Calculations on the gas-phase reaction MoOBr3 → MoOBr2 + Br with CCSD(T)//PBE0-D3(BJ) yield a reaction enthalpy for bond cleavage at 298 K of 261.5 kJ/mol.
With HSE, we obtain for interstitial Ti in wurtzite GaN (space group P63mc) (charge +3, spin 1/2, about Cs symmetry, nucleus: Ga with 4 N at 1.91 to 2.01 Å, 2.81 Å from the atom with the most spin) (remark: the isotropic part lacks core polarization) a ⁶⁹Ga principal hyperfine coupling constant (smallest in magnitude) of 33.5 MHz, a middle principal value of A(⁶⁹Ga) by magnitude of 33.9 MHz and a ⁶⁹Ga principal hyperfine coupling constant (largest in magnitude) of 37.4 MHz.